First-principles data

crystal  space group  functional  bulk elastic modulus [GPa]
K2AcSbTe4  P2/m  PET-OMat-S (machine-learned potential)  23
Y2S2BrI  Pmm2  HSE06+D3(BJ)  27
Cs2AuAlH6  Cm  r2SCAN  10
PdInSn  F-43m  HSE06  83
AgGaSn  Fmmm  PET-OMat-S (machine-learned potential)  53
Cd2Mg5Se7  R3m  r2SCAN  50
Rb6OTe2  P-3m1  SevenNet-l3i5 (machine-learned potential)  16
LuNi4Al  F-43m  HSE12s  153
Y2AuCuGe2  P3m1  PET-OMAD-S (machine-learned potential)  97
NbS  P-6m2  r2SCAN  189
BeAl2SiN4  I-42m  PBEsol  210
VWCuPt  Pmmm  HSE06  247
NbNiCuIn  F-43m  HSEsol  179
Hf2NiSn3  R-3m  HSE06  113
CsRbCaH4  I4mm  PET-OMAD-S+D3(BJ) (machine-learned potential)  20
TaNi2Sn  Fm-3m  HSE06  200
TaAuAl  P-62m  PBEsol  180
CaRh3SnGe  P-6m2  PET-OMat-S (machine-learned potential)  117
TaNbWMo  I4/mmm  PBEsol  249
Nb3S5Se  P3m1  rVV10  51
InAl3BiAs3  Pm  PET-MAD-S 1.6 (machine-learned potential)  58
CsMgZn3As3  Pmm2  PET-OMAD-S (machine-learned potential)  37
MgSeO4  Pmn21  PBEsol  71
LiSc2BiO6  R3  BEEF-vdW  106